Task: estimate the DFT-HSE06 result for Hg2MgSe2Te (Imm2, orthorhombic).
Answer: calculated bandgap 0.83 eV

Task: estimate the DFT-PBEsol result for PbGe3Si8 (P3m1, trigonal).
Answer: DOS within ~0.4 eV of E_F 0.118 states/eV per atom, modulus of rigidity (Hill average) 45.20 GPa, VRH-averaged elastic modulus E 113.4 GPa, stiffness matrix element C11 143.0 GPa, stiffness matrix element C12 48.58 GPa and stiffness matrix element C13 38.68 GPa

Task: estimate the DFT-HSE06 result for Cd5OS4 (I-4m2, tetragonal) (remark: without LO-TO splitting).
Answer: ω_max(Γ) 357 cm⁻¹

Task: estimate the DFT-r2SCAN result for AlCuCoHf (Pmm2, orthorhombic).
Answer: DOS within ~0.2 eV of E_F 0.625 states/eV per atom, mean carrier speed at the Fermi energy 3.748 10⁵ m/s, direction-averaged Drude plasma frequency 4.458 eV and direction-averaged ρλ 11.14 10⁻¹⁶ Ω m²